Calculated properties

r2SCAN+rVV10 gives a free-standing (101) slab of polar orthorhombic (Pca21) Hf0.5Zr0.5O2 with 8 cation layers ([001] polar axis, alternating Hf/Zr cation planes, F⁻ adsorption on the positive face and F-for-O substitution on the negative face, 1 of each per 74 Å² (1×2) cell) (remark: not checked against measurements; includes the effect of the field from its faces' net charge; the bare film is only metastable) a reaction energy per pair of surface charges added to the bare film, consuming HF and releasing H2O (negative = favorable) of -4.775 eV.